* Cr2Mn3C2 [C2/c, #15]: r2SCAN meta-GGA single-crystal elastic constant C46 -17.9 GPa
* PdSiSb [P21/c, #14]: r2SCAN meta-GGA single-crystal elastic constant C44 82.8 GPa, single-crystal elastic constant C55 85.4 GPa, single-crystal elastic constant C66 29.8 GPa, single-crystal elastic constant C15 6.0 GPa, single-crystal elastic constant C25 -0.9 GPa, single-crystal elastic constant C35 -5.6 GPa
* NiFeS4 [P21/c, #14]: r2SCAN meta-GGA single-crystal elastic constant C46 -0.5 GPa
* YNb2Ga4 [I4/mmm, #139]: r2SCAN meta-GGA single-crystal elastic constant C11 216 GPa, single-crystal elastic constant C12 98.2 GPa, single-crystal elastic constant C13 69.7 GPa, single-crystal elastic constant C33 231 GPa, single-crystal elastic constant C44 63.1 GPa, single-crystal elastic constant C66 123 GPa
* Zr2Rh [I4/mcm, #140]: r2SCAN meta-GGA single-crystal elastic constant C11 166 GPa, single-crystal elastic constant C12 163 GPa, single-crystal elastic constant C13 79.6 GPa, single-crystal elastic constant C33 148 GPa, single-crystal elastic constant C44 3.9 GPa, single-crystal elastic constant C66 9.1 GPa
* V2Ir3Pt3 [Pm, #6]: r2SCAN meta-GGA single-crystal elastic constant C46 -1.1 GPa
* Y2Zr3Zn2 [R3m, #160]: r2SCAN meta-GGA single-crystal elastic constant C11 138 GPa, single-crystal elastic constant C12 54.9 GPa, single-crystal elastic constant C13 40.1 GPa, single-crystal elastic constant C33 141 GPa, single-crystal elastic constant C44 35.6 GPa, single-crystal elastic constant C14 11.1 GPa
* HfRhZn [Cmcm]: r2SCAN meta-GGA single-crystal elastic constant C11 259 GPa, single-crystal elastic constant C12 132 GPa, single-crystal elastic constant C13 125 GPa, single-crystal elastic constant C22 224 GPa, single-crystal elastic constant C23 119 GPa, single-crystal elastic constant C33 265 GPa
* Gd3(SeO3)4F [P63mc, #186]: r2SCAN meta-GGA single-crystal elastic constant C11 95.1 GPa, single-crystal elastic constant C12 34.3 GPa, single-crystal elastic constant C13 30.1 GPa, single-crystal elastic constant C33 97.3 GPa, single-crystal elastic constant C44 29.5 GPa
* CaIrZnGe [R3m, #160]: r2SCAN meta-GGA single-crystal elastic constant C11 176 GPa, single-crystal elastic constant C12 104 GPa, single-crystal elastic constant C13 35.6 GPa, single-crystal elastic constant C33 96.0 GPa, single-crystal elastic constant C44 27.6 GPa, single-crystal elastic constant C14 -3.4 GPa
* ScCu4Sn [F-43m]: r2SCAN meta-GGA (remark: elastically unstable) single-crystal elastic constant C11 95.3 GPa, single-crystal elastic constant C12 136 GPa, single-crystal elastic constant C44 54.7 GPa
* La3Ga2Si2 [C2/m, #12]: r2SCAN meta-GGA single-crystal elastic constant C44 65.6 GPa, single-crystal elastic constant C55 28.2 GPa, single-crystal elastic constant C66 40.2 GPa, single-crystal elastic constant C15 9.7 GPa, single-crystal elastic constant C25 0.1 GPa, single-crystal elastic constant C35 28.2 GPa
* BaSiB2Se6 [P1]: r2SCAN meta-GGA single-crystal elastic constant C45 5.3 GPa, single-crystal elastic constant C46 5.9 GPa, single-crystal elastic constant C56 2.0 GPa
* Cu6GaSn [P-6m2, #187]: r2SCAN meta-GGA single-crystal elastic constant C11 188 GPa, single-crystal elastic constant C12 105 GPa, single-crystal elastic constant C13 102 GPa, single-crystal elastic constant C33 231 GPa, single-crystal elastic constant C44 54.1 GPa
* Ca2SnO2Se2 [C2/m, #12]: r2SCAN meta-GGA (remark: elastically unstable) single-crystal elastic constant C44 3.2 GPa, single-crystal elastic constant C55 39.2 GPa, single-crystal elastic constant C66 18.1 GPa, single-crystal elastic constant C15 -12.2 GPa, single-crystal elastic constant C25 0.5 GPa, single-crystal elastic constant C35 -4.1 GPa
* HfPtCuAl [F-43m, #216]: r2SCAN meta-GGA single-crystal elastic constant C11 201 GPa, single-crystal elastic constant C12 163 GPa, single-crystal elastic constant C44 52.2 GPa